First-principles data

- individual Ni atom on the (110) surface of Rh: transition-state theory on PBEsol (remark: the same calculation in r2SCAN+rVV10 missed its lab check on barriers) surface-diffusion hop rate per path, second-lowest-barrier direction, 25 °C 6.7e-13 s⁻¹, surface-diffusion hop rate per path, second-lowest-barrier direction, 100 °C 5.7e-08 s⁻¹, surface-diffusion hop rate per path, second-lowest-barrier direction, 250 °C 0.024 s⁻¹, surface-diffusion hop rate per path, second-lowest-barrier direction, 400 °C 31 s⁻¹
- isolated V adatom on siloxane-terminated α-quartz SiO2(0001): transition-state theory on PBEsol (remark: the same calculation in r2SCAN+rVV10 missed its lab check on barriers; the search for paths was incomplete; a saddle lies slightly off the traced path; the prefactor is assumed, and may be tenfold off) surface-diffusion hop rate per path, second-lowest-barrier direction, 25 °C 2.1e+08 s⁻¹, surface-diffusion hop rate per path, second-lowest-barrier direction, 100 °C 2.1e+09 s⁻¹, surface-diffusion hop rate per path, second-lowest-barrier direction, 250 °C 3.1e+10 s⁻¹, surface-diffusion hop rate per path, second-lowest-barrier direction, 400 °C 1.5e+11 s⁻¹